Calculated properties

At the r2SCAN on HSE06 geometries level, the B_{Si}–Zn_{Si} pair in elemental silicon (charge 0, spin 1/2, about Cs symmetry, nucleus: Si with 3 Si at 2.33 to 2.36 Å and 1 Zn at 2.34 Å, 4.02 Å from the atom with the most spin) (remark: the ground state is unsure; probably depends on the cell's size; rough, as it's sensitive to the k-mesh; the isotropic part lacks core polarization) shows a Si-29 contact hyperfine constant of 9.40 MHz and a ²⁹Si anisotropic hyperfine parameter b (with A∥ = a + 2b) of -1.55 MHz.